Computed values

crystal & space group & functional & remark & result \\
\hline
HfPtAl & P$\bar{6}$2c & r²SCAN & - & electrons per atom (filled shells, Hf 5d) 3.0; band centre from the Fermi level (filled shells, Hf 5d) -2.87 eV; electrons per atom (filled shells, Pt 5d) 8.8; band centre from the Fermi level (filled shells, Pt 5d) -4.37 eV; electrons per atom (filled shells, Al 3p) 2.4; band centre from the Fermi level (filled shells, Al 3p) -3.40 eV \\
FeCo$_{6}$Ga & P$\bar{6}$m2 & r2SCAN with spin–orbit coupling & - & magnetic anisotropy constant 1.68 MJ/m³; magnetic anisotropy energy 0.13 meV per magnetic atom; magnetic anisotropy field 2.5 T; magnetic hardness parameter 0.85; bound on the energy product 581 kJ/m³; spin magnetisation 1.71 T \\
Pb4Cu(SO4)2(OH)6 & P-1 & r2SCAN+U & - & mean Bader basin volume (Pb) 22.8 Å³; mean Bader basin volume (Cu) 9.8 Å³; mean Bader basin volume (H) 2.1 Å³; mean Bader basin volume (S) 3.5 Å³; mean Bader basin volume (O) 15.0 Å³ \\
Ti2Mo4Ge3C3 & C2/c & r²SCAN & - & plasma frequency 3.78 eV; rms Fermi velocity 3.59 ×10⁵ m/s; resistivity times mean free path 13.2 ×10⁻¹⁶ Ω m²; lowest plasma frequency 3.21 eV; highest plasma frequency 4.20 eV; resistivity times mean free path along best axis 10.7 ×10⁻¹⁶ Ω m² \\
Sr$_{2}$PtGa$_{7}$ & P$\bar{4}$m2 & r²SCAN & - & interband ε2 (3 eV) 14; interband ε2 (5 eV) 6.6 \\
SrMg$_{22}$Ga$_{6}$ & Fm$\bar{3}$m & r²SCAN & - & absorption of a small sphere in water (400 to 700 nm) 10 μm²/μm³; absorption of a small sphere in water (700 to 1350 nm) 3.3 μm²/μm³ \\
monoclinic lanthanum promethium plutonium nitride (La₂Pm₃PuN₆) & C2/m & r²SCAN & - & sizes of spin moments without 4f moments (with spin-orbit coupling, Pu) 3.82 μB \\
Zr$_{5}$As$_{2}$Te$_{4}$ & R$\bar{3}$m & r2SCAN+rVV10 & metallic, and in good metals electrons carry most of the heat & bulk over shear modulus 1.79; longitudinal sound speed 3.89 km/s; transverse sound speed 2.20 km/s; mean sound speed 2.45 km/s; Debye temperature 251 K; minimum lattice thermal conductivity 0.55 W/(m K) \\
Li2NpPuF8 & I-4 & r²SCAN & - & magnetic moment 0.1 μB per atom \\
TiFeCo$_{4}$ & F$\bar{4}$3m & r²SCAN & - & magnetisation 1.38 T; spin polarisation at Fermi level -35 % \\
Ca$_{5}$Pt$_{2}$Au & I4/mcm & r²SCAN & - & states at the Fermi level per eV per atom of its element (Ca 3d) 0.42; states at the Fermi level per eV per atom of its element (Pt 5d) 0.11; states at the Fermi level per eV per atom of its element (Au 5d) 0.037 \\
CaAu$_{2}$ & P6$_{3}$/mmc & r²SCAN & - & formation energy -0.7 eV per atom \\